Simulation summary

Within hybrid DFT (HSE06), GaAlSSe2 (space group Cc, monoclinic) (-1.5% biaxial strain in the (001) plane) is found to have a calculated direct band gap of 3.275 eV, a strain energy E_s of 2.745 meV atom⁻¹ and a mean biaxial stress (tension positive) of -1.253 GPa.
Within B1WC, BAs (boron arsenide) (space group R-3m, rhombohedral) is found to have a calculated direct band gap of 2.885 eV. When BAs (F-43m) is measured, the smallest direct gap is 4.12 eV (298 K, ellipsometry).